LiSrSb (Pnma) by r²SCAN+rVV10 -> distance to the convex hull 0.0 meV per atom, cohesive energy 3.26 eV per atom, crystallographic density Dx 4.41 g/cm³, DFT+SOC formation energy -1.140 eV per atom
Ba3Au4Ge2 (C2/m) by r²SCAN -> E_f -0.74 eV per atom